Calculated properties

Crystal & Space group & Theory & Result \\
\hline
Li2GeO3 & Cmc21 & DFT (r2SCAN) & electron effective mass m$_{e}$* along the c direction 0.48 mₑ; electron m* (∥ b) 0.57 mₑ; electron effective mass along a 0.59 mₑ \\
MgGeIrO6 & P-31c & DFT (r2SCAN) & m$_{n}$* parallel to the (001) plane 1.1 mₑ; electron effective mass m$_{e}$* along the c direction 12 mₑ \\
hexagonal ferric phosphate & P6$_{3}$mc & r2SCAN+U & m$_{n}$* parallel to the (001) plane 7.2 mₑ; electron effective mass m$_{e}$* along the c direction 4.3 mₑ \\
monoclinic H$_{6}$MgO$_{16}$S$_{4}$ & P2$_{1}$/c & r2SCAN+rVV10 & electron m* (∥ b) 0.54 mₑ; conduction-band effective mass at 10° from [10$\bar{1}$] 0.55 mₑ; conduction-band effective mass at 14° from [101] 0.57 mₑ \\
monoclinic C$_{14}$H$_{20}$BN & P2$_{1}$/m & r2SCAN+rVV10 & electron effective mass along a 6.0 mₑ; electron m* (∥ b) 12 mₑ \\
K6H5Cl & C2/m & DFT (r2SCAN) & conduction-band effective mass at 10° from [101] 0.89 mₑ; conduction-band effective mass at 11° from [10$\bar{1}$] 1.1 mₑ; electron m* (∥ b) 1.1 mₑ \\
BaSrCdBiAs & Cmc21 & r2SCAN+rVV10 & electron m* (∥ b) 0.11 mₑ; electron effective mass m$_{e}$* along the c direction 0.12 mₑ; electron effective mass along a 0.16 mₑ \\
triclinic C$_{3}$H$_{12}$N$_{12}$O$_{3}$ & P$\bar{1}$ & r2SCAN+rVV10 & electron effective mass in a direction tilted 6 degrees from the c axis 6.9 mₑ; electron effective mass along a 47 mₑ \\
orthorhombic CsCuLa$_{2}$SSe$_{3}$ & Cmcm & r2SCAN+rVV10 & electron effective mass along a 0.36 mₑ; electron m* (∥ b) 0.86 mₑ; electron effective mass m$_{e}$* along the c direction 1.6 mₑ \\
orthorhombic K$_{3}$N$_{3}$Os & Cmcm & DFT (r2SCAN) & electron effective mass m$_{e}$* along the c direction 2.7 mₑ; electron m* (∥ b) 5.3 mₑ; electron effective mass along a 12 mₑ \\
SrAg2GeSe4 & Pmn21 & r2SCAN+rVV10 & electron effective mass m$_{e}$* along the c direction 0.16 mₑ; electron effective mass along a 0.17 mₑ; electron m* (∥ b) 0.20 mₑ \\
monoclinic BiK$_{5}$O$_{5}$ & C2/c & DFT (r2SCAN) & conduction-band effective mass at 7° from [10$\bar{1}$] 0.55 mₑ; electron m* (∥ b) 0.64 mₑ; electron mass in a direction 20° away from the perpendicular to the b–c plane 0.67 mₑ \\
monoclinic CuRbS$_{2}$SeTi & P2$_{1}$/m & DFT (r2SCAN) & electron m* (∥ b) 0.61 mₑ; electron mass in a direction 9° away from the perpendicular to the b–c plane 3.9 mₑ; electron effective mass in a direction tilted 9 degrees from the c axis 11 mₑ \\
RbAgBiF5 & C2/c & DFT (r2SCAN) & electron m* (∥ b) 0.87 mₑ; electron effective mass in a direction tilted 11 degrees from the perpendicular to the ab plane 0.92 mₑ; effective electron mass at 11° to the a direction 1.3 mₑ \\
hexagonal Mg$_{2}$O$_{8}$Sn$_{3}$ & P6$_{3}$mc & DFT (r2SCAN) & m$_{n}$* parallel to the (001) plane 0.29 mₑ; electron effective mass m$_{e}$* along the c direction 0.36 mₑ \\
orthorhombic LiPaS$_{4}$Sn & Imma & r2SCAN+rVV10 & electron m* (∥ b) 3.4 mₑ; electron effective mass along a 8.5 mₑ \\